wurtzite zinc monoxide, vacancy-indium pair (V_O–In_Zn), net spin 0 μB at charge +3 and 1 μB at charge +2, in a metastable form at charge +2; HISS (remark: one charge is never the lowest (negative U); the pair isn't bound at some charges; this method missed its lab check); charge-state transition level (+3/+2) referenced to the VBM 1.58 eV; charge-state transition level (+3/+2) under the CBM 1.88 eV
additional Y atom in organosilicate glass (SiCOH) with a 25% fraction of CH2 bridging groups, mean over cells' lowest sites; HSE06 on r2SCAN geometries (remark: not checked against measurements; the glass is a bond-switching model); charge-state transition level (+3/+1) referenced to the VBM 1.85 eV; charge-state transition level (+1/0) referenced to the VBM 4.87 eV
Ga3AlP4 (space group P-43m), La on Al's site, an ordered alloy; DD-RSH-CAM (remark: less sure for a partly filled d or f shell); charge-state transition level (+1/0) referenced to the VBM 0.20 eV; charge-state transition level (+1/0) under the CBM 2.17 eV
beta-Ga2O3 (space group C2/m), Se on O's site, on the O site with 3 Ga neighbours at a mean 1.91 Å, net spin 0 μB at charge +4 and 1 μB at charge +3, in a metastable form at charge +4; HISS (remark: it has rearranged away from the named sites; one charge is never the lowest (negative U); this method missed its lab check); charge-state transition level (+4/+3) referenced to the VBM 2.19 eV; charge-state transition level (+4/+3) under the CBM 3.20 eV